Simulation summary

Formula, Space group, Case, Theory, Remark, Result, experiment
IrBaP (001), Cmce, 3.8 Å thick film, DFT-PBEsol, -, ionization energy 4.57 eV, -
MoW2Nb2 (110), Fmm2, 7.8 Å thick film, r²SCAN+SOC, -, density of states within about 0.2 eV of the Fermi level 0.877 states/eV per atom, -
SrAgVO4, P21/m, "neutral V-on-Sr antisite, 28-atom cell", rMS-RPBEl, doubtful, net spin moment of the cell 3 μB, -
Cu2Pt (001), I41/amd, 16.7 Å thick film, DFT-PBEsol, -, surface energy 2.05 J/m2, -
GaTlF6, R-3, "neutral F vacancy defect (Vac_F), 32-atom supercell, referenced to the pure elements", r²SCAN+rVV10, -, defect formation energy 3.59 eV, -
Hf3S4Te2, P3m1, "Ta substituting for Hf (site 2 of 3), 1 in 12", HSE06+D3(BJ), -, substitution energy 2.74 eV, -
VMo2CrN4, P-6m2, "(11-20) surface, 6.9 Å film", DFT-PBEsol, -, work function 4.17 eV, -
Pd3PtCa2Si4, C222, "Al substitutional on Si (Al_Si) (site 3 of 3), sublattice concentration 1/12", DFT-r2SCAN, -, density of states within about 0.4 eV of the Fermi level 0.414 states/eV per atom, -
Mo2CrIr5, Amm2, "neutral Ir vacancy (site 3 of 3), 32-atom cell, from the pure elements", DFT-PBEsol, -, defect formation energy 3.56 eV, -
Al2Ga3Y (10-10), P-3m1, 15.7 Å thick film, DFT-PBEsol, -, density of states within about 0.2 eV of the Fermi level 0.357 states/eV per atom, -
ZrScSe, -, "(101) surface slab, ≈10-Å-thick layer, indices in the ordered crystal's lattice basis", DFT-r2SCAN, -, work function 3.48 eV, -
W3Nb2Si3C8, P3m1, -, r²SCAN+D3(BJ), -, density of states within about 0.4 eV of the Fermi level 0.431 states/eV per atom, -
In3La9O2, P-3m1, "neutral native In interstitial (In_i), 28 atoms/cell", r²SCAN+rVV10, -, density of states within about 0.4 eV of the Fermi level 0.822 states/eV per atom, -
CoHfSi (001), Pnma, 3.5 Å thick film, DFT (LDA), -, work function 3.89 eV, -
GaAgPt2, Fmmm, -, DFT-r2SCAN, -, volume 15.4 Å³/atom, -
Mg2B, P-3m1, -, DFT-HSE06, -, density of states within about 0.4 eV of the Fermi level 0.249 states/eV per atom, -
V2WO6, P42/mnm, "N substitutional on O (N_O) (site 2 of 2), x_N = 8.33%", HSE12s, -, net spin moment of the cell 7 μB; largest spin moment on one atom 1.657 μB, -
TiWRh3Co3, P-4m2, "neutral W-on-Co antisite (next to 2 Co, 6 Rh, 2 Ti and 2 W), 32-atom cell", DFT-HSE06, -, density of states within about 0.4 eV of the Fermi level 0.385 states/eV per atom, -
Bi2CdCa2, Cmc21, -, r²SCAN+D3(BJ)-ATM+SOC, doubtful: it includes the strain energy of another functional's geometry, energy of formation -0.79 eV/atom, -
Ru3Ta, Pm-3m, -, PET-MAD-S 1.6 (machine-learned potential), -, volume 14.6 Å³/atom, -
VSiO3 (001), C2/c, 5.0 Å thick film, r²SCAN+D3(BJ)-ATM, not the ground state, net moment 0.40 μB/atom, -
α-HgS, -, -, DFT-HSE06, -, calculated widest gap near the Fermi level 2.223 eV; calculated gap between filled and empty levels 2.223 eV, band gap = 2.0 eV (red form)
AlGaP2 (100), C2/m, 19.3 Å thick film, DFT-HSE06, -, mean distance to the nearest neighbour 2.316 Å; distance between the film's outermost nuclei 18.15 Å; shortest distance between two atoms 2.199 Å, -
Cu4BaP2 (10-11), R-3m, 6.9 Å thick film, r²SCAN+SOC, "doubtful: the cells may differ in a second way, such as a distortion that only some of them made, so their differences needn't come from the stated change", surface energy 0.81 J/m2, -
Ru2Cl5Br, Amm2, -, rVV10, -, density of states within about 0.4 eV of the Fermi level 0.758 states/eV per atom, -
AgMgBa, Pnma, -, MACE-MPA-0 (machine-learned potential), -, shear modulus (Hill average) 9.53 GPa; Young's modulus (Hill average) 24.54 GPa; Poisson's ratio (Hill average) 0.287; longitudinal speed of sound in a polycrystal 2.574 km/s; transverse speed of sound in a polycrystal 1.407 km/s; elastic Debye temperature 148.7 K, -
InRu2Ta (110), Fm-3m, 8.9 Å thick film, DFT-r2SCAN, doubtful, density of states within about 0.2 eV of the Fermi level 0.578 states/eV per atom, -
SiS2, P21/c, "Zn substitutional on Si (Zn_Si), sublattice concentration 1/12", rVV10, -, substitution energy 2.71 eV, -
PdBaO3, P63mc, -, DFT-r2SCAN, -, elastic constant C44 9.45 GPa; Poisson's ratio (Hill average) 0.330, -
VInO4-V, -, "Zr substitutional on In (Zr_In), sublattice concentration 1/4", DFT-r2SCAN, -, substitution energy -5.39 eV, -
ZnAgAu2 (110), P4/mmm, 4.2 Å thick film, PET-OMat-S (machine-learned potential), -, surface energy 0.77 J/m2, -
MoAlZrN3 (110), I4mm, 4.3 Å thick film, DFT (LDA), -, work function 3.46 eV, -